DFT results

| formula | symmetry | functional | result | measured |
|---|---|---|---|---|
| Ca5Au3 | I4/mcm, No. 140 | r2SCAN | density 5.92 g/cm³; energy above competing phases -1 meV/atom; cohesive energy 3.30 eV/atom; states at Fermi level 0.56 per eV per atom | - |
| In4Bi3As | P-43m, No. 215 | PBEsol | density 6.83 g/cm³; energy above competing phases 75 meV/atom; states at Fermi level 0.06 per eV per atom | - |
| Au3Be4 | I4/mmm, No. 139 | r2SCAN | density 12.16 g/cm³; energy above competing phases 38 meV/atom; cohesive energy 3.71 eV/atom; states at Fermi level 0.20 per eV per atom | - |
| ScHfSn | P4/nmm, No. 129 | r2SCAN | density 8.12 g/cm³; energy above competing phases 6 meV/atom; cohesive energy 5.11 eV/atom; states at Fermi level 0.52 per eV per atom | - |
| Bi4GeTe7 | P-3m1, No. 164 | r²SCAN+D4 | density 7.36 g/cm³; energy above competing phases 15 meV/atom | density = 7.638 g/cm³ (trigonal, from X-ray cell) |
| CuAl2S4 | Fd-3m | r2SCAN | density 3.36 g/cm³; energy above competing phases 47 meV/atom; cohesive energy 4.23 eV/atom; states at Fermi level 0.53 per eV per atom | - |
| Fe5B2 | C2/c, No. 15 | r²SCAN+rVV10 | density 7.37 g/cm³; energy above competing phases 67 meV/atom; cohesive energy 5.47 eV/atom; states at Fermi level 0.47 per eV per atom | - |
| hcp Sc | P63/mmc, No. 194 | r²SCAN+rVV10 | density 3.02 g/cm³; energy above competing phases -1 meV/atom; cohesive energy 4.21 eV/atom; states at Fermi level 0.83 per eV per atom | density = 2.989 g/cm³ (hexagonal close packed, 298 K), cohesive energy = 88 kcal/mol (300 K, heat of atomization) |
| FePd2Pt5 | I4/mmm, No. 139 | r2SCAN | density 17.33 g/cm³; energy above competing phases -11 meV/atom; cohesive energy 5.35 eV/atom; states at Fermi level 0.79 per eV per atom | - |
| CaPd2As2 | I4/mmm | r2SCAN | density 7.04 g/cm³; energy above competing phases 13 meV/atom; states at Fermi level 0.35 per eV per atom | - |
| K2AgSb | Cmcm, No. 63 | r2SCAN | density 3.73 g/cm³; energy above competing phases -28 meV/atom; cohesive energy 2.29 eV/atom | - |
| Y2SbSe | Pmmn, No. 59 | r2SCAN | density 5.83 g/cm³; energy above competing phases 9 meV/atom; cohesive energy 5.04 eV/atom; states at Fermi level 0.35 per eV per atom | - |
| B2 ScRu | - | revTPSS | density 7.56 g/cm³; states at Fermi level 0.85 per eV per atom | density = 7.4 g/cm³ (B2) |
| Hf2Sb3Te | P21/m, No. 11 | r²SCAN+rVV10 | density 9.67 g/cm³; energy above competing phases 128 meV/atom; cohesive energy 4.54 eV/atom; states at Fermi level 0.34 per eV per atom | - |
| Ag2FeSiSe4 | Pmn21 | r2SCAN | density 5.30 g/cm³; energy above competing phases 33 meV/atom; cohesive energy 3.48 eV/atom | - |
| Ti2Si2O7 | C2/m, No. 12 | r²SCAN+U | density 3.60 g/cm³; energy above competing phases 3 meV/atom | - |
| langasite-type La3Ga5GeO14 | - | r2SCAN | density 5.93 g/cm³; energy above competing phases 0 meV/atom; cohesive energy 5.67 eV/atom | - |
| Ca3Pd2Bi3 | Cmcm, No. 63 | r2SCAN | density 7.55 g/cm³; energy above competing phases 24 meV/atom; cohesive energy 3.49 eV/atom; states at Fermi level 0.32 per eV per atom | - |
| SmNbB4 | Cmmm, No. 65 | r2SCAN | density 6.97 g/cm³; energy above competing phases 96 meV/atom; states at Fermi level 0.15 per eV per atom | - |
| Sc4TiN5 | C2/m | r2SCAN | density 4.54 g/cm³; energy above competing phases 1 meV/atom; cohesive energy 6.61 eV/atom; states at Fermi level 0.16 per eV per atom | - |
| Tl2PbO4 | Fd-3m, No. 227 | r2SCAN | density 9.70 g/cm³; energy above competing phases 29 meV/atom; cohesive energy 3.51 eV/atom | - |
| Sc5Ge2Te2 | Cmce, No. 64 | r²SCAN+rVV10 | density 5.32 g/cm³; energy above competing phases 25 meV/atom; cohesive energy 4.92 eV/atom; states at Fermi level 0.70 per eV per atom | - |
| La2Al2Si3 | C2/m, No. 12 | r2SCAN | density 4.25 g/cm³; energy above competing phases 72 meV/atom; cohesive energy 4.72 eV/atom; states at Fermi level 0.48 per eV per atom | - |
| Ba4Bi2O | I4mm, No. 107 | r²SCAN+rVV10 | density 6.28 g/cm³; energy above competing phases -60 meV/atom; cohesive energy 4.12 eV/atom | - |
| Y2GeSe | R-3m, No. 166 | r2SCAN | density 5.45 g/cm³; energy above competing phases 17 meV/atom; cohesive energy 5.29 eV/atom; states at Fermi level 0.13 per eV per atom | - |
| MnInTeO6 | Pc, No. 7 | r²SCAN+U | density 6.26 g/cm³; energy above competing phases 36 meV/atom | - |
| 3R-CuGaO2 | - | r2SCAN | density 6.30 g/cm³; energy above competing phases -12 meV/atom; cohesive energy 4.61 eV/atom | density = 6.034 g/cm³ (X-ray) |
| AgAl5S8 | F-43m, No. 216 | r²SCAN+rVV10 | density 3.23 g/cm³; energy above competing phases 20 meV/atom; cohesive energy 4.46 eV/atom | Ag0.5Al2.5S4 (alloy, spinel, Fd-3m): density = 3.26 g/cm³ (X-ray density) |
| GaMoO4 | I41md | r²SCAN+U | density 5.99 g/cm³; energy above competing phases 20 meV/atom | - |
| Fe3Co4Ge | P4/mmm | r2SCAN | density 8.56 g/cm³; energy above competing phases 5 meV/atom; cohesive energy 4.79 eV/atom; states at Fermi level 0.24 per eV per atom | - |
| Pt3Cu3Al2 | Pmmm, No. 47 | PBEsol | density 12.97 g/cm³; energy above competing phases 26 meV/atom; states at Fermi level 0.23 per eV per atom | - |
| NbWNi6 | Pmm2 | r2SCAN | density 11.07 g/cm³; energy above competing phases -5 meV/atom; cohesive energy 5.47 eV/atom; states at Fermi level 0.58 per eV per atom | - |